DFT results

Formula	Space group	Case	Theory	Result
gamma-TeO₂	-	uniaxial strain ∥ [100]: -3.6%	MS0	energy relative to the unstrained cell 3.998 meV/atom; uniaxial stress, positive in tension -1.930 GPa
CoSb2-type IrN₂	-	+1.5% strain along [100], no Poisson relaxation	DFT-PBEsol	energy relative to the unstrained cell 4.923 meV/atom; uniaxial stress, positive in tension 11.41 GPa
orthorhombic GeSi₃	Pmmn	(001) in-plane biaxial strain of -1.5%	DFT (LDA)	energy relative to the unstrained cell 4.886 meV/atom; mean in-plane stress, positive in tension -2.592 GPa
thortveitite-type Sc₂Si₂O₇	-	uniaxial strain ∥ [001]: +0.5%	rigid-ion Morse (force field)	energy relative to the unstrained cell 0.182 meV/atom; uniaxial stress, positive in tension 0.974 GPa
monoclinic Hg₂Zn₄TeSSe₄	C2	strained +3.6% in shear between [100] and [010]	Stillinger-Weber (force field)	energy relative to the unstrained cell 2.902 meV/atom; shear stress 1.039 GPa
rhombohedral Ga₂SeS	R3m	+2% biaxial strain in (0001), no Poisson relaxation	rev-vdW-DF2	energy relative to the unstrained cell 6.314 meV/atom; mean in-plane stress, positive in tension 2.264 GPa
wurtzite CdSe	P63mc	-1.5% biaxial strain in the (11-20) plane, other dimensions held	vdW-DF2	energy relative to the unstrained cell 4.525 meV/atom; mean in-plane stress, positive in tension -1.347 GPa
rhombohedral Sr₂AsBr	R3̄m	+3.6% biaxial strain in (0001), no Poisson relaxation	PET-OMAD-S (machine-learned potential)	energy relative to the unstrained cell 18.27 meV/atom; mean in-plane stress, positive in tension 2.427 GPa
zincblende AlSb	-	(110) in-plane biaxial strain of +0.75%	DFT-PBEsol	energy relative to the unstrained cell 1.070 meV/atom; mean in-plane stress, positive in tension 0.803 GPa
3R-MoSe₂	-	uniaxial strain ∥ [112̄0]: -2%	rVV10	energy relative to the unstrained cell 4.134 meV/atom; uniaxial stress, positive in tension -3.179 GPa
SrAl4O7	C2/c	+2% uniaxial strain along [010]	SevenNet-0 (machine-learned potential)	energy relative to the unstrained cell 2.621 meV/atom; uniaxial stress, positive in tension 3.132 GPa
cubic MoSnO₄	P2₁3	(001) in-plane biaxial strain of -1.5%	r2SCAN+SOC	energy relative to the unstrained cell 1.253 meV/atom; mean in-plane stress, positive in tension -0.865 GPa